First-principles data

MgFe2Al10 in Cmcm was studied in r2SCAN meta-GGA, where its Fe 3d orbital occupancy per atom equals 7.1, its Fe 3d-band center vs. EF (occupied states) equals -1.83 eV, its Al 3p orbital occupancy per atom equals 2.3 and its Al 3p-band center vs. EF (occupied states) equals -4.11 eV.
Ca2Pt3Ga4Ge in P-4m2 was studied in r2SCAN meta-GGA, where its Pt 5d orbital occupancy per atom equals 9.1, its Pt 5d-band center vs. EF (occupied states) equals -3.61 eV, its Ga 4s orbital occupancy per atom equals 1.2, its Ga 4s-band center vs. EF (occupied states) equals -6.81 eV, its Ga 4p orbital occupancy per atom equals 2.3 and its Ga 4p-band center vs. EF (occupied states) equals -3.62 eV.
C11H7Br2N5O6 in P-1, no. 2 was studied in r2SCAN+rVV10, where its C 2p orbital occupancy per atom equals 2.4, its mean energy of the filled carbon 2p states measured from the valence band edge equals -5.75 eV, its H 1s orbital occupancy per atom equals 0.5, its mean energy of the filled hydrogen 1s states measured from the valence band edge equals -6.99 eV, its O 2p orbital occupancy per atom equals 4.4 and its mean energy of the filled oxygen 2p states measured from the valence band edge equals -4.28 eV.
Within r2SCAN+rVV10, RbCdSnCl5 in C2/c is found to have a Rb 4p orbital occupancy per atom of 6.0, a mean energy of the filled rubidium 4p states measured from the valence band edge of -10.04 eV, a Cd 4d orbital occupancy per atom of 10, a mean energy of the filled cadmium 4d states measured from the valence band edge of -8.17 eV, a Sn 5s orbital occupancy per atom of 2.0 and a mean energy of the filled tin 5s states measured from the valence band edge of -4.66 eV.
Rb3Bi2As in C2/c, no. 15 was studied in r2SCAN+rVV10, where its Rb 4p orbital occupancy per atom equals 6.0, its Rb 4p-band center vs. EF (occupied states) equals -12.49 eV, its Bi 6s orbital occupancy per atom equals 1.8, its Bi 6s-band center vs. EF (occupied states) equals -10.68 eV, its Bi 6p orbital occupancy per atom equals 3.7 and its Bi 6p-band center vs. EF (occupied states) equals -2.12 eV.
Cs2Ag2USe4 in C2/m, no. 12 was studied in r2SCAN+rVV10, where its Cs 5p orbital occupancy per atom equals 6.0, its mean energy of the filled cesium 5p states measured from the valence band edge equals -9.10 eV, its Ag 4d orbital occupancy per atom equals 9.8, its mean energy of the filled silver 4d states measured from the valence band edge equals -4.15 eV, its U 6d orbital occupancy per atom equals 2.4 and its U 5f orbital occupancy per atom equals 2.9.
Within r2SCAN+rVV10, GdUH2I4 in P-6m2, no. 187 is found to have a Gd 5d orbital occupancy per atom of 2.0, a Gd 4f orbital occupancy per atom of 7.1, a mean energy of the filled gadolinium 4f states measured from the valence band edge of -6.41 eV, a U 6d orbital occupancy per atom of 2.2, a U 5f orbital occupancy per atom of 3.2 and a mean energy of the filled uranium 5f states measured from the valence band edge of -0.47 eV.
Hf2NbRu5B2 in P4/mbm, no. 127 was studied in r2SCAN meta-GGA, where its Hf 5d orbital occupancy per atom equals 2.8, its Hf 5d-band center vs. EF (occupied states) equals -2.64 eV, its Nb 4d orbital occupancy per atom equals 4.0, its Nb 4d-band center vs. EF (occupied states) equals -2.91 eV, its Ru 4d orbital occupancy per atom equals 7.2 and its Ru 4d-band center vs. EF (occupied states) equals -2.71 eV.
C10H9BrN2O3 in P-1, no. 2 was studied in r2SCAN+rVV10, where its C 2p orbital occupancy per atom equals 2.6, its mean energy of the filled carbon 2p states measured from the valence band edge equals -5.32 eV, its H 1s orbital occupancy per atom equals 0.6, its mean energy of the filled hydrogen 1s states measured from the valence band edge equals -6.07 eV, its O 2p orbital occupancy per atom equals 4.6 and its mean energy of the filled oxygen 2p states measured from the valence band edge equals -4.22 eV.
Within r2SCAN meta-GGA, Nb3Te in Pm-3n, no. 223 is found to have a Nb 4d orbital occupancy per atom of 4.5, a Nb 4d-band center vs. EF (occupied states) of -2.35 eV, a Te 5s orbital occupancy per atom of 1.5, a Te 5s-band center vs. EF (occupied states) of -13.68 eV, a Te 5p orbital occupancy per atom of 3.8 and a Te 5p-band center vs. EF (occupied states) of -5.92 eV.
Within r2SCAN+rVV10, Ag4IBrCl2 in I-4, no. 82 is found to have an Ag 4d orbital occupancy per atom of 9.9, a mean energy of the filled silver 4d states measured from the valence band edge of -2.46 eV, an I 5p orbital occupancy per atom of 5.4, a mean energy of the filled iodine 5p states measured from the valence band edge of -2.38 eV, a Br 4p orbital occupancy per atom of 5.6 and a mean energy of the filled bromine 4p states measured from the valence band edge of -2.96 eV.
Within r2SCAN+rVV10, C22H28Cd3N2O14P2 in P-1 is found to have a C 2p orbital occupancy per atom of 2.8, a mean energy of the filled carbon 2p states measured from the valence band edge of -4.60 eV, a P 3p orbital occupancy per atom of 1.3, a mean energy of the filled phosphorus 3p states measured from the valence band edge of -4.82 eV, an O 2p orbital occupancy per atom of 4.9 and a mean energy of the filled oxygen 2p states measured from the valence band edge of -2.64 eV.
Within r2SCAN meta-GGA, LaPd4Au in Cmmm is found to have a La 5d orbital occupancy per atom of 1.8, a La 5d-band center vs. EF (occupied states) of -2.87 eV, a La 4f orbital occupancy per atom of 0.2, a La 4f-band center vs. EF (occupied states) of -2.14 eV, a Pd 4d orbital occupancy per atom of 9.3 and a Pd 4d-band center vs. EF (occupied states) of -2.54 eV.
Within r2SCAN meta-GGA, Zr2Rh3Cu in P-3m1, no. 164 is found to have a Zr 4d orbital occupancy per atom of 2.9, a Zr 4d-band center vs. EF (occupied states) of -3.37 eV, a Rh 4d orbital occupancy per atom of 8.4, a Rh 4d-band center vs. EF (occupied states) of -3.18 eV, a Cu 3d orbital occupancy per atom of 9.7 and a Cu 3d-band center vs. EF (occupied states) of -2.79 eV.
TmPd2In in Fm-3m was studied in r2SCAN meta-GGA, where its Tm 5d orbital occupancy per atom equals 2.0, its Tm 5d-band center vs. EF (occupied states) equals -2.93 eV, its Pd 4d orbital occupancy per atom equals 9.3, its Pd 4d-band center vs. EF (occupied states) equals -3.29 eV, its In 5s orbital occupancy per atom equals 1.1 and its In 5s-band center vs. EF (occupied states) equals -6.14 eV.
Pb2PuCl8 in C2/m was studied in r2SCAN+rVV10, where its Cl 3p orbital occupancy per atom equals 5.4 and its mean energy of the filled chlorine 3p states measured from the valence band edge equals -1.78 eV.
Within r2SCAN+U, Cs2Cu3HfF12 in R-3m is found to have a Cs 5p orbital occupancy per atom of 6.0, a mean energy of the filled cesium 5p states measured from the valence band edge of -5.73 eV, a Cu 3d orbital occupancy per atom of 9.1, a mean energy of the filled copper 3d states measured from the valence band edge of -2.38 eV, a Hf 5d orbital occupancy per atom of 1.5 and a mean energy of the filled hafnium 5d states measured from the valence band edge of -3.89 eV.
Within r2SCAN meta-GGA, KTlGeF6 in P312 is found to have a K 3p orbital occupancy per atom of 6.0, a mean energy of the filled potassium 3p states measured from the valence band edge of -10.11 eV, a Tl 6s orbital occupancy per atom of 1.9, a mean energy of the filled thallium 6s states measured from the valence band edge of -1.26 eV, a Tl 6p orbital occupancy per atom of 0.3 and a mean energy of the filled thallium 6p states measured from the valence band edge of -2.70 eV.
BaAl2O4 in Pnma, no. 62 was studied in r2SCAN meta-GGA, where its Ba 5p orbital occupancy per atom equals 5.8, its mean energy of the filled barium 5p states measured from the valence band edge equals -11.12 eV, its Al 3p orbital occupancy per atom equals 0.7, its mean energy of the filled aluminum 3p states measured from the valence band edge equals -3.85 eV, its O 2p orbital occupancy per atom equals 5.2 and its mean energy of the filled oxygen 2p states measured from the valence band edge equals -2.67 eV.
Within r2SCAN+rVV10, Pb2SbBr in R-3m is found to have a Pb 6s orbital occupancy per atom of 1.9, a Pb 6s-band center vs. EF (occupied states) of -8.60 eV, a Pb 6p orbital occupancy per atom of 1.8, a Sb 5s orbital occupancy per atom of 1.6, a Sb 5s-band center vs. EF (occupied states) of -9.49 eV and a Sb 5p orbital occupancy per atom of 3.6.
Sr2Cu4GaSi3 in P-4m2, no. 115 was studied in r2SCAN meta-GGA, where its Si 3p orbital occupancy per atom equals 3.5 and its Si 3p-band center vs. EF (occupied states) equals -2.74 eV.
Within r2SCAN+rVV10, LiTlSr2Br6 in R3 is found to have a Tl 6s orbital occupancy per atom of 2.0, a mean energy of the filled thallium 6s states measured from the valence band edge of -3.28 eV, a Tl 6p orbital occupancy per atom of 0.9, a Br 4p orbital occupancy per atom of 5.7 and a mean energy of the filled bromine 4p states measured from the valence band edge of -1.60 eV.
Within r2SCAN meta-GGA, Fe5CoSi2 in P-4m2, no. 115 is found to have a Fe 3d orbital occupancy per atom of 6.9, a Fe 3d-band center vs. EF (occupied states) of -2.59 eV, a Co 3d orbital occupancy per atom of 8.0, a Co 3d-band center vs. EF (occupied states) of -2.32 eV, a Si 3p orbital occupancy per atom of 3.2 and a Si 3p-band center vs. EF (occupied states) of -4.79 eV.
LaPtInGa2 in P4/nmm was studied in r2SCAN meta-GGA, where its In 5s orbital occupancy per atom equals 1.0, its In 5s-band center vs. EF (occupied states) equals -5.86 eV, its In 5p orbital occupancy per atom equals 1.9, its In 5p-band center vs. EF (occupied states) equals -3.73 eV, its Ga 4s orbital occupancy per atom equals 1.1 and its Ga 4s-band center vs. EF (occupied states) equals -6.57 eV.